Computed values

compound & space group & functional & elastic stiffness constant C44 [GPa] & Poisson's ratio ν_H in the Hill approximation & empirically estimated Vickers hardness [GPa] & longitudinal sound speed in the polycrystalline material [km/s] & v_t (polycrystal) [km/s] & θ_D from the mean sound velocity [K] \\
\hline
Al₅N₂P₂As & R3m, rhombohedral & PET-OMat-S (machine-learned potential) & 37.61 & 0.312 & 6.201 & 7.120 & 3.725 & 484.2 \\